Simulation summary

* CoCp2 adsorbed on fluorinated monoclinic ZrO2(-111), with 18.0 F per nm², intact molecule, surface coverage 0.75 nm^-2: HSE06-D3//r2SCAN+rVV10 (remark: not checked against measurements; the gap nearly closes, so it's sensitive to the cell and method; the surface is metastable, as it has a lower form; a bond of the surface opens) Ead (negative values indicate attraction to the surface) -1.18 eV
* gallium dangling bond back-bonded to three nitrogen atoms near the interface of SiO2 on polar Al0.25Ga0.75N faces, 0.6 Å into the Al0.25Ga0.75N from interface 1, the metal face, (0001), of Al0.25Ga0.75N against SiO2, total charge 0, reaction: Ga-F + H2O → Ga-OH + HF: r2SCAN+rVV10 (remark: one path at one site in one model; not checked against measurements) forward barrier height 1.17 eV, reverse activation energy 0.10 eV, ΔE = E_final − E_initial 1.07 eV
* 2H-tungsten diselenide [P6_3/mmc, hexagonal], Mo dopant on a W site complexed with a P dopant on a Se site (MoW–PSe), 2H polytype, at the measured lattice, charge -1, atom: Se with 1 Mo at 2.52 Å and 2 W at 2.52 Å, 2.5 Å from the defect: PBEsol ΔSCF on r2SCAN geometries (remark: such values missed their lab check, which had only other elements) ΔBE(Se 3d) vs. defect-free bulk -0.46 eV
* intergranular diffusion of C along the Σ5 (001) twist grain boundary of fcc Ir: RPBE (remark: the same calculation in r2SCAN missed its lab check) segregation energy relative to the most stable site in bulk Ir (negative = favourable) -1.03 eV
* monoclinic HfO2 [P21/c], F on O's site next to In on Hf's site, charge -1, spin 1/2, on the O site with 3 Hf at a mean 2.08 Å, about C1 symmetry, nucleus: O with 3 Hf at 2.07 to 2.19 Å and 1 In at 2.41 Å, 2.41 Å from the atom with the most spin: HSE06 (remark: this charge is never the stable one) local p-channel spin population (PAW-sphere projection) 0.015 electrons
* sphalerite-type Al0.67Sc0.33N with Zn and Hf occupying 4.17% and 4.17% of the cation sublattice, respectively, stress-free, Al28Sc16Hf2Zn2N48 SQS supercell, one configuration: HSE06 on r2SCAN+rVV10 geometries (remark: not checked against measurements) valence band offset relative to the wurtzite phase (anion-aligned) 0.14 eV, CBM offset from the wurtzite phase with alignment at the anions -0.51 eV
* vacancy-compensated 12.5 cation% Al-doped ZrO2 in the polar Pca21 structure (3.12% of O sites vacant, dopants grouped on neighbouring cation sites), relaxed lattice, Zr28Al4O62 simulation cell: r2SCAN+rVV10 crystallographic density 5.720 g/cm^3, effective IR-active phonon frequency 272 cm^-1
* zinc-blende boron nitride, Y dopant on a B site complexed with a B monovacancy (YB–VB), at the lowest point of the migration energy curve: HSE06 (remark: not checked against measurements) trace of the relaxation volume tensor for q = -3, EF at the VBM 20.2 Å3, relaxation volume for q = -3, EF at the CBM 18.6 Å3
* activated complex of the gas-phase reaction in which Si2Cl6 silylates MoO2I2 to yield MoO2(SiCl3)I and SiCl3I, singlet pathway: ωB97X-D3(BJ) absolute value of the imaginary frequency 125 cm^-1, r_Mo–Si (extra reactant–reactant bond) 3.12 Å, Mo–Si Mayer BO (additional inter-reactant bond) 0.23, r_Mo–Cl (extra reactant–reactant bond) 2.80 Å, Mo–Cl Mayer BO (additional inter-reactant bond) 0.31, Hirshfeld charge of the first reactant fragment 0.00 e
* single Cl-for-O substitution in an amorphous oxide with cation composition In:Ga:Zn = 1:3:6: HISS (remark: a learned potential made the glass; not checked against measurements; a lower hop is often missed; one hop doesn't show how mobile it is; the sites that gave a value needn't be typical) site-to-site standard deviation of the lowest single-hop migration barrier of Cl in charge state +1 0.98 eV
* amorphous oxide of In and Zn in the atomic ratio 5:1, O atom (bonded to 4 In at 2.13 to 2.33 Å), defect-free, melt-quenched sample 6: HSE06 on r2SCAN geometries (remark: such values missed their lab check; a learned potential made the glass) ¹⁷O quadrupole coupling C_Q (eQV_zz/h) 2.10 MHz
* CoCp(CO)2 adsorbed on α-cristobalite SiO2(101) with 4.9 F per nm², intact molecule, surface coverage 0.61 nm^-2: r2SCAN+rVV10 slab deformation energy 0.01 eV, E_def(adsorbate) 0.01 eV, adsorbate-surface interaction energy E_int at the adsorbed geometry -0.63 eV, nonlocal dispersion contribution to the adsorption energy -0.34 eV
* cubic niobium nitride [Fm-3m, cubic], relaxed [111] tensile loading at a fixed hydrostatic pressure of −2 GPa, stress and strain measured from equilibrium at that pressure: r²SCAN (remark: in r2SCAN the structure is unstable, or nearly so, even before it's strained) true stress at 15% elongation 25.2 GPa, true stress at 17.5% elongation 32.2 GPa, true stress at 20% elongation 40.0 GPa, true stress at 22.5% elongation 48.1 GPa, true stress at 25% elongation 56.2 GPa, true stress at 27.5% elongation 63.8 GPa
* gaseous BH2(NEtMe), name: (ethylmethylamino)borane: binary-encounter-Bethe (BEB) theory on G0W0 levels//ωB97X-D3(BJ) (remark: not checked against measurements) energy of the electron-impact ionisation cross-section maximum 74 eV
* polar Pca2₁ phase of ZrO2 with 12.5 cat.% Ti, biaxially strained (+2%) (001) film, single Zr28Ti4O64 SQS, coherent polarization reversal, O-crossing path through Pbcm (cation planes traversed): PBEsol (remark: the same calculation in r2SCAN+rVV10 missed its lab check; real films switch at far lower fields) Ec,int from the path's maximum slope, forward direction 12.8 MV/cm, intrinsic coercive field for backward switching, from the steepest slope of the energy path 12.9 MV/cm
* PtSe2 under SnSSe (Se-Sn-S from the bottom), AbC AcB-stacked bilayer, registry given bottom first, anions in caps, strained to a shared lattice constant a: optB86b-vdW (remark: not checked against measurements) potential step ΔV (upper minus lower vacuum) -117.1 mV, interlayer shear mode frequency in the rigid-layer approximation 16.0 cm^-1, interlayer breathing mode of rigid layers 25.3 cm^-1